Benchmark for scheelite-type AgIO4

Density
- calculated, PBEsol: 6.051 g/cm³
- calculated, r2SCAN+D4: 5.92 g/cm³
- calculated, r2SCAN: 5.82 g/cm³
- calculated, r2SCAN+rVV10: 5.99 g/cm³
- measured: 5.57 g/cm³

Band gap
- calculated, PBEsol: 0.00 eV
- calculated, r2SCAN: 0.45 eV
- calculated, PBE: 0.00 eV
- calculated, HSE06: 1.66 eV
- calculated, r2SCAN+D4: 0.39 eV
- calculated, LDA: 0.00 eV
- calculated, LAK: 0.63 eV
- calculated, r2SCAN+rVV10: 0.29 eV
- measured: 1.69 eV (direct)

Lattice constant c
- calculated, PBEsol: 11.64 Å
- measured: 12.044 Å (tetragonal)
- measured: 12.094 Å (tetragonal)